amorphous In-Ga-Zn oxide (In:Ga:Zn = 10:1:1), H atom (neighbours In at 1.98 Å (which has 5 O), In at 2.01 Å (5 O); nearest O at 2.44 and 2.48 Å) at interstitial H (charge -1; as H on metal; nearest metals In at 2.0 Å, In at 2.0 Å, In at 2.5 Å, In at 3.0 Å and Zn at 3.1 Å) by r2SCAN (remark: such values missed their lab check, which had only other elements; a learned potential made the glass; usually not the lowest form at this charge; the sign means little, as η is near 1) → C_Q(²H) 0.029 MHz, electric field gradient asymmetry parameter 0.92
hydroxylated α-cristobalite SiO2(101) (single silanols, 4.9 OH/nm²), Cl atom (in C3H8ClOSi; bonded to Si) of the adsorbed product of the step O-Si(nPr)Cl2* + H2O → O-Si(nPr)Cl(OH)* + HCl (earlier: Si(nPr)Cl3 binds at O-H and loses Cl as HCl), surface coverage 0.61 nm⁻² by r²SCAN on r²SCAN+rVV10 geometries (remark: the product may have lower forms) → ground-state q_Bader(Cl) -0.77 e, final-state Bader charge of Cl, including the core-hole charge 0.02 e, adsorbate Bader electron gain in the core-hole state (overstates charge transfer) 0.10
amorphous Ta2O5 surface with 4.7 OH groups per nm² after Ru(tmm)(CO)3 reacts with O-H* to form O-Ru(CO)3(tmm·H)*, H2 adsorbed, 1.27 nm² surface unit cell by HSE06-D3(BJ)//r²SCAN+rVV10 (remark: not checked against measurements; one patch of a glass that a learned potential made; the slab has a lower form) → E_ads of the molecule (negative = bound) -0.33 eV
a-InGaZnO (In:Ga:Zn = 1:1:4), Zn atom (bonded to 4 O; 3.31 Å from the defect) at an O vacancy holding one H (charge -1; as H on metal; the missing O was bonded to 1 Ga and 2 Zn; nearest metals Zn at 1.6 Å, Zn at 1.7 Å, Zn at 2.1 Å, Zn at 2.2 Å and Zn at 3.3 Å) by LAK on r²SCAN geometries (remark: such values missed their lab check; a learned potential made the glass; it may ionize in a larger cell; metals trap two of the electrons, and in HSE06 such forms are almost never as stable as charge +1; includes a lasting rearrangement of the glass) → zinc-67 quadrupolar coupling C_Q 21.3 MHz
gas-phase dissociative electron attachment e⁻ + Bi(vinyl)2 → Bi(vinyl) + C2H3⁻ by CCSD(T)//ωB97X-D3(BJ) (remark: not checked against measurements) → E_th (thermochemical, 0 K) 1.45 eV
amorphous In-Ga-Zn oxide (In:Ga:Zn = 4:1:1), Zn atom (bonded to 5 O; to 4 O without the defect; 2.72 Å from the defect) at interstitial H (charge +1; as a hydroxyl; nearest metals Ga at 2.5 Å, In at 2.5 Å, In at 2.5 Å, Zn at 2.7 Å and In at 3.3 Å) by r2SCAN (remark: such values missed their lab check; a learned potential made the glass; the sign means little, as η is near 1) → zinc-67 quadrupolar coupling C_Q 25.0 MHz, electric field gradient asymmetry parameter 0.94
peroxide defect formed by hole self-trapping (charge state +2) in a-InGaZnO4 (cooling rate 3 K/ps), on atoms within a few Å of an O site at the top of the valence band, originally bonded to Ga at 1.86 Å, Zn at 1.88 Å, In at 2.10 Å, Zn at 2.15 Å, Fermi level at the conduction band minimum, against the perfect film by DD-PBE0 (remark: a learned potential made the glass; not checked against measurements, and a related check on crystals missed; one site in one model) → E^f (q = +2) 3.93 eV
pair of neutral Na and Zn atoms in vacuum, lowest state identified, spin-unrestricted SCF by scalar-relativistic r²SCAN → ⟨S²⟩(R = 2.8 Å) 0.76
(100) face of bare copper, ordered monolayer of the phosphonic acid C8H19O3P (R-PO(OH)2 → RPO3H* + ½ H2, R = octyl), grafting density 3.94 molecules/nm², 1 per simulation cell by rev-vdW-DF2 → number of gauche defects in the chains 0 per cell, average number of molecule–surface bonds 3 per molecule, avg. bond length, adsorbate O to substrate Cu 2.12 Å
the reaction MoH2Cp2(g) + 5 N2H4(g) → Mo(s) + 10 HCN(g) + 11 H2(g) by ωB97M-V with measured sublimation enthalpies (remark: this method missed its lab check) → heat of reaction at 298 K (ΔH) 6.97 eV
gas-phase dissociative electron attachment e⁻ + AlH2(SiMe3) → AlH2⁻ + SiMe3 by ωB97M-V//ωB97X-D3(BJ) (remark: not checked against measurements) → E_th (thermochemical, 0 K) 1.88 eV
elementary step Al(CH3)3Cl* + TiCl3* → Al(CH3)2Cl* + Ti(CH3)Cl3* on the Al-terminated (110) surface of γ-TiAl by r²SCAN+rVV10//rev-vdW-DF2 (remark: the same calculation in rev-vdW-DF2 missed its lab check; the energy of spin polarization is rev-vdW-DF2's; the saddle is only one stage's, and another may be higher; DFT didn't follow the whole path; the slab's lower magnetic state isn't used) → reaction barrier referenced to the separately adsorbed reactants 0.03 eV
the gas-phase dissociative electron attachment e⁻ + TaF3Cl → TaF3⁻ + Cl by r²SCAN-D4//ωB97X-D3(BJ) (remark: not checked against measurements) → E_th (thermochemical, 0 K) 3.67 eV
pair of neutral I and Hf atoms in vacuum, most stable electronic state found by scalar-relativistic r²SCAN → HOMO eigenvalue at an interatomic distance of 0.4 Å -4.98 eV, HOMO eigenvalue at an interatomic distance of 0.45 Å -3.21 eV, HOMO eigenvalue at an interatomic distance of 0.5 Å -2.97 eV, HOMO eigenvalue at an interatomic distance of 0.6 Å -4.60 eV, HOMO eigenvalue at an interatomic distance of 0.7 Å -4.19 eV, HOMO eigenvalue at an interatomic distance of 0.8 Å -3.97 eV
[Pb(C2O4)(H2O)2] (solvent: water), distorted seesaw, singlet, ligand bound by 2 carboxyl O; ligand, in any protonation state: oxalate by B3LYP-D4/C-PCM with no outer waters → harmonic wavenumber of the highest-frequency mode 3830 cm^-1
TiF on a C54 TiSi2(131) surface terminated by both Si and Ti atoms (indexed with a < b < c) by rev-vdW-DF2 → q_Bader(ads) 0.37 e, adsorption-induced work function change at a coverage of one adsorbate per 1.11 nm² -0.18 eV, top harmonic vibrational frequency of the adsorbed species 469 cm^-1
electron ionization of gaseous SeI with loss of a neutral iodine atom to leave Se⁺ + 2e⁻ by PBE0-D3(BJ)//ωB97X-D3(BJ) (remark: not checked against measurements) → E_th (thermochemical, 0 K) 11.85 eV
a-InGaZnO (In:Ga:Zn = 5:1:3), O atom (bonded to 1 In and 3 Zn; to 2 In and 2 Zn without the defect; 3.04 Å from the defect) at interstitial H (charge -1; as a hydroxyl; nearest metals Zn at 2.4 Å, In at 2.5 Å, In at 2.6 Å, In at 2.9 Å and In at 3.1 Å) by r2SCAN (remark: not checked against measurements; a learned potential made the glass; it may ionize in a larger cell; metals trap two of the electrons, and in HSE06 such forms are almost never as stable as charge +1; includes a lasting rearrangement of the glass; without the cell's charged background, about 0.2 eV higher per unit of positive charge; with the core hole its sign may differ) → initial-state O 1s core-level shift (CLS) from the mean O binding energy in the defect-free film -0.34 eV, initial-state chemical shift of the O 1s XPS binding energy from the same atom's defect-free value 0.06 eV
lone Cu ad-atom on Rh(110) by transition-state theory on RPBE with PBEsol's prefactor (remark: the same calculation in r2SCAN+rVV10 missed its lab check on barriers; the prefactor is assumed, and may be tenfold off) → surface exchange rate per path for the adatom at 25 °C 0.0010 s⁻¹, surface exchange rate per path for the adatom at 100 °C 1.3 s⁻¹, surface exchange rate per path for the adatom at 250 °C 4300 s⁻¹, surface exchange rate per path for the adatom at 400 °C 390000 s⁻¹
Si–C bond scission by water in the low-k SiOCH cluster model SiF3–CH3 under aqueous conditions, model with 3 extra explicit waters, reacting associatively in pure water by r²SCAN-D4/SMD//B3LYP-D4 (remark: this method missed its lab check) → ΔG(separated reactants → reactant complex) at 25 °C 20.6 kJ mol⁻¹, ΔG_TS1 relative to the sum of the isolated reactants (Si–O bond making, T = 25 °C) 32.1 kJ mol⁻¹, Gibbs free energy change for forming the intermediate adduct from the separated reactants at 25 °C 28.5 kJ mol⁻¹, free energy of the second transition state (Si–C bond breaking, 2 hydrogen transfers) with respect to the isolated reactants at 25 °C 134.0 kJ mol⁻¹, ΔG of the product complex vs. separated reactants (25 °C) -66.1 kJ mol⁻¹
otherwise H-covered 4H-SiC(000-1) with bilayer steps, reaction Br* + H* → HBr(g) (recombinative desorption) at two neighbouring atoms of a step's edge (Si-Br and Si-H), 2.62 nm² cell by HSE06-D3(BJ)//r²SCAN+rVV10 (remark: r2SCAN+rVV10 missed its lab check on barriers; a spin crossing wasn't calculated; the saddle may be that of another motion) → activation energy barrier (E_a) 4.11 eV, reverse activation energy from the adsorbed products 0.08 eV
interstitial O2 molecule in In2O3 (amorphous), adjacent to a void, where the 0 charge state is a spin-triplet O2 molecule with one O coordinated to In at 2.50 Å and the other to no cation by HISS (remark: a learned potential made the glass; not checked against measurements, and a related check on crystals missed; one site in one model) → transition level ε(-/0) measured down from the CBM 1.46 eV
SiBr3I* on Si-terminated t-WSi2(112) by detailed balance with unit sticking on r²SCAN+rVV10//rev-vdW-DF2 (remark: the same calculation in rev-vdW-DF2 missed its lab check on binding energies; an adsorbate has partly split) → log10(k_des/s⁻¹) at 200 °C 6.6, log10(k_des/s⁻¹) at 300 °C 8.2, log10(k_des/s⁻¹) at 400 °C 9.3
sphalerite (ZnS), pair made of hydrogen in an interstitial position and a vacancy on the sulfur sublattice, lowest-energy configuration for each charge state by DD-r²SCAN (remark: not checked against measurements) → relaxation volume for q = -1, E_F at the VBM -11.9 Å3, relaxation volume in charge state -1 with the Fermi level at the conduction band minimum -21.7 Å3, minimum dE_f/dε over defect orientations for biaxial tensile strain in the (001) plane, q = -1, E_F at the VBM -4 meV/%, max. slope of formation energy vs. (001) biaxial tensile strain across orientational variants of the defect, q = -1, E_F = VBM 151 meV/%, strain sensitivity of the defect formation energy under [110] uniaxial tensile stress, signed minimum over orientations (q = -1, Fermi level at VBM) -2 meV/%, maximum strain derivative of the defect formation energy over orientations, uniaxial tension along [110], charge state -1, Fermi level at the VBM 79 meV/%
hydrogen-covered 2×1 germanium (001) surface, band of the Ge-H stretch of GeH bonded to two Ge (one mode per cell) at the reacting site after the step H* + H* → H2(g) (with both atoms from the first of two neighbouring top atoms that aren't dimerised (GeH-H and GeH-H); each site atom also has an outer H), 2.6 nm² supercell by PBEsol (remark: the product may have lower forms) → harmonic frequency 1994 cm^-1
otherwise H-terminated Si(001)-(2×1) with rebonded SB steps, reaction SiH2Cl2(g) → SiH2Cl* + Cl* (dissociative adsorption; SiH2Cl goes to the Ge atom and Cl to the Si atom) at two neighbouring rebonded atoms at a step's foot (bare Si and bare Ge), surface cell area 4.73 nm² by RPBE//r²SCAN+rVV10 (remark: not checked against measurements) → E_ads of the unreacted molecule (negative = bound) 0.00 eV, energy change on going from the separated reactants to the product -1.68 eV
HCHO⁺ + F + 2e⁻ channel in electron ionization of gaseous CH2FO, parent molecule: fluoromethoxy radical by B2GP-PLYP-D3(BJ)//ωB97X-D3(BJ) (remark: not checked against measurements) → E_th (thermochemical, 0 K) 12.60 eV
[TiO(C7H3NO4)(H2O)3] (solvent: water), pentagonal bipyramidal, singlet, ligand bound by 2 carboxyl O and 1 ring N; ligand, in any protonation state: dipicolinate by B3LYP-D4/C-PCM with 12 explicit outer waters → ⟨r(Ti–O_carboxyl)⟩ 2.087 Å, ⟨r(Ti–N_ring)⟩ 2.201 Å, Ti–oxo bond length (avg.) 1.663 Å, average Ti–OH₂ bond length 2.231 Å, number of H-bonds donated by the solute to the outer waters 6, number of solute–outer water hydrogen bonds with the solute as acceptor 6
the reaction CH2CHCH2O* + O* → CH2CHCHO* + OH* on Ru(0001) by harmonic transition-state theory on RPBE//rev-vdW-DF2 → log10 of the forward rate constant in site⁻¹ s⁻¹ at 200 °C and unit coverages -2.6, log10 of the forward rate constant in site⁻¹ s⁻¹ at 300 °C and unit coverages 0.2, log10 of the forward rate constant in site⁻¹ s⁻¹ at 400 °C and unit coverages 2.2, log₁₀(k_−1/s⁻¹), reverse step, per site with θ = 1 for each reacting adsorbate, T = 300 °C 1.3
gas-phase reaction Mg(SMe)2 → Mg(SMe) + SMe by PBE0-D3(BJ) (remark: not checked against measurements) → DH_298 (bond dissociation enthalpy) 293.9 kJ mol⁻¹, reaction entropy at 298 K and 1 bar 150 J/(mol K)
a-InGaZnO (In:Ga:Zn = 1:1:2), In atom (neighbours O at 2.11, 2.16, 2.20, 2.25, 2.25 and 2.26 Å; nearest metal Zn at 3.03 Å; 4.66 Å from the defect) at an O vacancy (charge +1; the missing O was bonded to 1 In, 1 Ga and 2 Zn; nearest metals Ga at 1.7 Å, Zn at 2.2 Å, In at 2.4 Å, Zn at 2.9 Å and Ga at 3.2 Å) by r2SCAN (remark: not checked against measurements; a learned potential made the glass; this method's Ga and In couplings were 30 to 70% too small in two measured radicals; the isotropic part lacks core polarization; this form is never the stable one in HSE06) → isotropic hyperfine constant A_iso of ¹¹⁵In 47.9 MHz, weakest principal hyperfine coupling to the indium-115 nucleus 44.3 MHz, ¹¹⁵In A-tensor principal value (middle by absolute value) 44.7 MHz, principal value of A(¹¹⁵In) with the largest magnitude 54.9 MHz
hydrogenated silicon nitride glass (SiN:H, H atomic fraction 20%) represented by Si44N62H26, reaction Si-H + HBr → Si-Br + H2 of one molecule with one Si-H bond, at one 1.48 Å bond picked for a low transition state, with the attacked Si bonded to H at 1.48, N at 1.72, N at 1.73 and N at 1.75 Å, and the leaving H to 1 Si, with the molecule beside it, before it reacts by r²SCAN+rVV10 (remark: the glass is a bond-switching model) → Bader charge on the attacked Si atom 3.00 e, leaving H Bader charge -0.67 e, Bader charge on the Br atom of the molecule -0.29 e, Bader effective charge of the H atom that undergoes transfer 0.23 e